{"formula": "Ba4PtP(001) slab", "sg": "#15", "case": "6.3 Å slab", "xc": "r²SCAN+SOC", "density of electronic states g(E) within roughly 0.2 eV on either side of the Fermi level [states/eV per atom]": 0.823}
{"formula": "AuIn8(100) slab", "sg": "#139", "case": "14.7 Å slab", "xc": "PBEsol", "density of electronic states g(E) within roughly 0.2 eV on either side of the Fermi level [states/eV per atom]": 0.440}
{"formula": "Pt2Al(100) slab", "sg": "#62", "case": "10.8 Å slab", "xc": "HSE06", "density of electronic states g(E) within roughly 0.2 eV on either side of the Fermi level [states/eV per atom]": 0.269}
{"formula": "TiW6(11-20) slab", "sg": "#148", "case": "17.6 Å slab", "xc": "MS-PBEl", "density of electronic states g(E) within roughly 0.2 eV on either side of the Fermi level [states/eV per atom]": 0.647}
{"formula": "B2 ScZn(110) slab", "sg": "#221", "case": "9.3 Å slab", "xc": "r²SCAN", "density of electronic states g(E) within roughly 0.2 eV on either side of the Fermi level [states/eV per atom]": 1.215}
{"formula": "YRhAu2", "sg": "#119", "xc": "LDA", "density of electronic states g(E) within roughly 0.2 eV on either side of the Fermi level [states/eV per atom]": 0.400, "average Fermi velocity [10⁵ m/s]": 5.086}
{"formula": "Hf4SnGe(101) slab", "sg": "#124", "case": "6.3 Å slab", "xc": "r²SCAN", "density of electronic states g(E) within roughly 0.2 eV on either side of the Fermi level [states/eV per atom]": 0.727}
{"formula": "BaGa5", "sg": "#191", "xc": "BEEF-vdW", "density of electronic states g(E) within roughly 0.2 eV on either side of the Fermi level [states/eV per atom]": 0.494}
{"formula": "CaPtGa2(001) slab", "sg": "#63", "case": "10.4 Å slab", "xc": "r²SCAN", "density of electronic states g(E) within roughly 0.2 eV on either side of the Fermi level [states/eV per atom]": 0.429}
{"formula": "HfCrN(100) slab", "sg": "#129", "case": "6.2 Å slab", "xc": "PBEsol", "remark": "doubtful", "density of electronic states g(E) within roughly 0.2 eV on either side of the Fermi level [states/eV per atom]": 0.580}
{"formula": "Hf3S2SeTe3", "sg": "#8", "case": "2D sheet, 2 monolayers", "xc": "r²SCAN+D3(BJ)", "density of electronic states g(E) within roughly 0.2 eV on either side of the Fermi level [states/eV per atom]": 0.108}
{"formula": "calcium-intercalated graphite (CaC6)", "xc": "PBEsol", "density of electronic states g(E) within roughly 0.2 eV on either side of the Fermi level [states/eV per atom]": 0.205}
{"formula": "SrPdAuSn2", "sg": "#129", "xc": "rMS-RPBEl", "density of electronic states g(E) within roughly 0.2 eV on either side of the Fermi level [states/eV per atom]": 0.416}
{"formula": "MgSc5Zn4", "sg": "P4/mmm", "case": "(110) surface, 9.3 Å film", "xc": "PBEsol", "density of electronic states g(E) within roughly 0.2 eV on either side of the Fermi level [states/eV per atom]": 1.283}
{"formula": "Mn5Ir", "sg": "#189", "xc": "OFR2", "density of electronic states g(E) within roughly 0.2 eV on either side of the Fermi level [states/eV per atom]": 1.143}
{"formula": "Zr3SiN", "sg": "#63", "xc": "HSE06", "density of electronic states g(E) within roughly 0.2 eV on either side of the Fermi level [states/eV per atom]": 0.365}
{"formula": "NbMo8", "sg": "I4/mmm", "case": "(110) surface, 13.3 Å film", "xc": "r²SCAN+D3(BJ)", "density of electronic states g(E) within roughly 0.2 eV on either side of the Fermi level [states/eV per atom]": 0.683}
{"formula": "Ba5ZnIn2", "case": "(010)-oriented slab, film thickness ~7 Å, plane indexed on the ordered lattice, La replacing the outermost Ba atoms", "xc": "r²SCAN", "density of electronic states g(E) within roughly 0.2 eV on either side of the Fermi level [states/eV per atom]": 1.098}
{"formula": "NiAs-type titanium(II) selenide(11-20) slab", "case": "8.4 Å slab", "xc": "HSE06", "density of electronic states g(E) within roughly 0.2 eV on either side of the Fermi level [states/eV per atom]": 0.388}
{"formula": "MgAg2In(110) slab", "sg": "#225", "case": "7.0 Å slab", "xc": "MS-B86bl", "density of electronic states g(E) within roughly 0.2 eV on either side of the Fermi level [states/eV per atom]": 0.326}
{"formula": "IrNi2(001) slab", "sg": "#139", "case": "10.3 Å slab", "xc": "HSE06", "density of electronic states g(E) within roughly 0.2 eV on either side of the Fermi level [states/eV per atom]": 1.059}
{"formula": "CePdAl3(100) slab", "sg": "#107", "case": "6.4 Å slab", "xc": "MS-PBEl", "density of electronic states g(E) within roughly 0.2 eV on either side of the Fermi level [states/eV per atom]": 1.739}
{"formula": "Sc8Te", "sg": "P-62m", "case": "(10-10) surface, 7.2 Å film", "xc": "vdW-DF2", "density of electronic states g(E) within roughly 0.2 eV on either side of the Fermi level [states/eV per atom]": 1.803}
{"formula": "Ti5Ge", "sg": "Cmmm", "case": "(100) surface, 3.9 Å film", "xc": "PBEsol", "density of electronic states g(E) within roughly 0.2 eV on either side of the Fermi level [states/eV per atom]": 1.469}
{"formula": "Pt2Ni8Ga(100) slab", "sg": "#12", "case": "12.3 Å slab", "xc": "mTASK", "density of electronic states g(E) within roughly 0.2 eV on either side of the Fermi level [states/eV per atom]": 0.855, "DOS spin polarization near EF [%]": -65.53, "highest spin magnetic moment among all atomic sites [μ_B]": 0.853}
{"formula": "TiNb3CN3", "sg": "R3m", "case": "(11-20) surface, 4.6 Å film", "xc": "HSE03", "density of electronic states g(E) within roughly 0.2 eV on either side of the Fermi level [states/eV per atom]": 0.487}
{"formula": "Cd4SnS4Se(11-20) slab", "sg": "#160", "case": "5.8 Å slab", "xc": "PBEsol", "density of electronic states g(E) within roughly 0.2 eV on either side of the Fermi level [states/eV per atom]": 0.171}
{"formula": "Ir2Rh3", "sg": "P21/m", "case": "(010) surface, 7.6 Å film", "xc": "TM", "density of electronic states g(E) within roughly 0.2 eV on either side of the Fermi level [states/eV per atom]": 1.735}
{"formula": "CaZnIn4", "case": "(110)-oriented slab, film thickness ~13 Å, plane indexed on the ordered lattice, Sr replacing the outermost Ca atoms", "xc": "LDA", "remark": "doubtful", "density of electronic states g(E) within roughly 0.2 eV on either side of the Fermi level [states/eV per atom]": 0.387}
{"formula": "Ti2TaSi6(001) slab", "sg": "#21", "case": "19.6 Å slab", "xc": "PBEsol", "density of electronic states g(E) within roughly 0.2 eV on either side of the Fermi level [states/eV per atom]": 0.428}
{"formula": "Ni3CuAl2", "sg": "#123", "xc": "v2-sregTM", "density of electronic states g(E) within roughly 0.2 eV on either side of the Fermi level [states/eV per atom]": 0.509}
{"formula": "Ca2Zn2SiGe(11-20) slab", "sg": "#187", "case": "6.3 Å slab", "xc": "HSEsol", "density of electronic states g(E) within roughly 0.2 eV on either side of the Fermi level [states/eV per atom]": 0.221}